Task: estimate the r2SCAN+rVV10 shifted to the HSE06 gap result for Ba6RhP2Cl3 (C2/m, #12).
Answer: refractive index along c* at a wavelength of 589 nm 3.26, refractive index along the a axis at 589 nm 3.67 and real part of the refractive index for E ∥ b at 589 nm 3.84

Q: What does r2SCAN+U shifted to the HSE06 gap give for Na2Ti3Cl8 (C2/m, #12)?
A: The refractive index along c* at a wavelength of 589 nm is 1.73, the refractive index along the a axis at 589 nm is 1.79 and the real part of the refractive index for E ∥ b at 589 nm is 1.81.